Calculated properties

bare (110)-oriented tungsten surface, surface W atom (bonded to 10 W, and to N of the adsorbate; 0.1 Å above the adsorbate-free surface's top heavy atom; one of 2 alike) beside the adsorbed product of the step SiH3(NiPr2) → SiH3* + NiPr2*, areal coverage of 0.88 per square nanometer; RPBE ΔSCF on r2SCAN+rVV10 geometries (remark: its lab check passed, but had no case like this; the product may have lower forms); W 4f7/2 core-level binding energy (CLBE, Fermi-level reference, aligned to one measured peak): 31.24 eV; W 4f7/2 chemical shift referenced to the substrate's own W 4f7/2 line: -0.16 eV